Computed values

Calculations on Al4Fe3MnY2C2 in Fmmm with HSE06 yield a frequency of the lowest Γ-point optical mode (negative values denote imaginary frequencies) of 95.35 cm^-1. Calculations on W3Ta2C2N3 in P3m1 with r²SCAN yield a phonon contribution to the basal-plane electrical resistivity at 300 K of 30.94 micro-ohm cm, a phonon-limited resistivity along the c axis at 300 K of 45.58 micro-ohm cm, an electron-phonon coupling constant λ of 0.404 and a mean free path le of conduction electrons at 300 K of 8.997 nm. With vdW-DF3-opt1, we obtain for Be2SSe in I-42d a hole eff. mass (directional harmonic avg.) of 0.566 m0. Calculations on the La-Ti-Al compound LaTi2Al4 in I4/mmm with r²SCAN yield a calculated band gap Eg of 0.00 eV.